We ran rev-vdW-DF2//r²SCAN+rVV10 on the etch step (*Si)GeCl3 + *Ge-Cl → *Si + *Ge + GeCl4(g) (GeCl4 leaving, with a neighbour's Cl; once the site has reacted with 2 Cl2) on Si0.5Ge0.5(100)-(2×1), with one Cl on each dimer atom (at the Ge that starts bonded to Cl at 2.18, Cl at 2.18, Cl at 2.19, Cl at 2.78 and Si at 2.53 Å, whose 2.53 Å bond breaks, 1.22 nm² cell) (remark: r2SCAN+rVV10 missed its lab check on barriers; a higher saddle may lie on the way; includes the strain of a crowded layer; may include the relief of strain in an etched pit; one random arrangement of the alloy; the saddle covers only a later part of the step; the saddle covers only part of the step) and found that its reverse barrier (from the adsorbed products) is 0.76 eV.

We ran r²SCAN molecular dynamics on a recoiling Te atom in Sb2Te3 (tetradymite structure, bonded to 6 Sb, 140-atom cell at 0 K, at r2SCAN+rVV10's lattice, kicked about 3° off [0001], 48° from pointing at a bonded neighbour, on a line that passes 2.4 Å from the Sb atom 2.1 Å ahead) and found that its greatest kinetic energy of any other atom (after a recoil of 6.91 eV) is 0.5 eV, its greatest kinetic energy of any other atom (after a recoil of 8.29 eV) is 0.6 eV, its greatest kinetic energy of any other atom (after a recoil of 9.95 eV) is 0.7 eV, its greatest kinetic energy of any other atom (after a recoil of 10.9 eV) is 0.8 eV and its greatest kinetic energy of any other atom (after a recoil of 11.9 eV) is 0.7 eV.

We ran LDA on BaZrO$_{3}$ (perovskite, 8 f.u.) with W-for-Zr substitution (×1) and Ba vacancy (×1) (minimum-energy arrangement found, unstressed, SG R3m, axes of the pseudocubic cell labeled a ≤ b ≤ c, single domain, T = 0 K, fixed strain) (remark: not checked against measurements) and found that its permittivity between fields of ±1 MV/cm (along c) is 46.2, its polarization induced by 1 MV/cm (along c, in the stiffer sense) is 3.66 μC/cm², its energy density stored at 1 MV/cm (along c, in the stiffer sense) is 1.82 J/cm³, its polarization induced by 1 MV/cm (along c, in the softer sense) is 4.34 μC/cm² and its energy density stored at 1 MV/cm (along c, in the softer sense) is 2.26 J/cm³.

When the reaction Al(NMe3)* + 3 F* → Al vacancy + AlF3(NMe3)(g) at a top Al atom (originally bonded to 6 F) on alpha-AlF$_{3}$ (01$\bar{1}$2), 6-fold coordinated site (surface unit cell of 1.92 nm²) is calculated with HSE06-D3(BJ)//r²SCAN+rVV10 (remark: not checked against measurements; a state may be metastable), the desorption energy of the etch product is 4.84 eV.

When an extra Ni atom in amorphous GeS2 (mean over cells' lowest sites) is calculated with r²SCAN+rVV10 on r²SCAN geometries (remark: not checked against measurements; a learned potential made the glass; the guest binds to a flaw of the glass in some cells; charge or spin leaves the guest in some cells), the transition level above valence band (+1/0) is 0.23 eV.

When an ordered monolayer of the phosphonic acid C11H25O4P (R-PO(OH)2 → RPO3H* + ½ H2, R = 11-hydroxyundecyl) on unfunctionalized NiAl(110) (grafting density 4.33 molecules/nm², 1 per simulation cell) is calculated with rev-vdW-DF2, the number of gauche bonds in the tails is 0 per cell, the mean number of bonds to the surface is 2 per molecule and the mean bond length from the molecule's O to the surface's Al is 1.90 Å.

We ran r2SCAN on an In atom (bonded to 4 O and 1 H; to 5 O without the defect; 1.86 Å from the defect) at interstitial H (charge -1; as H on metal; nearest metals Zn at 1.7 Å, In at 1.8 Å, In at 2.6 Å, In at 3.3 Å and Ga at 3.7 Å) in a-InGaZnO (In:Ga:Zn = 3:2:1) (remark: not checked against measurements; a learned potential made the glass; usually not the lowest form at this charge; without the cell's charged background, about 0.2 eV higher per unit of positive charge; with the core hole its sign may differ) and found that its initial-state In 1s binding-energy shift (relative to its element's mean in the defect-free film) is 0.11 eV and its initial-state In 1s binding-energy shift (relative to the same atom without the defect) is 0.14 eV.

We ran ωB97M-V//ωB97X-D3(BJ) on the metathesis reaction HfI$_{4}$ + BCl$_{3}$ → HfClI$_{3}$ + BCl$_{2}$I in the gas phase (remark: not checked against measurements) and found that its transition-state enthalpy at 298 K (relative to the separated reactants, singlet path, step 1 of 2) is 14.6 kJ/mol.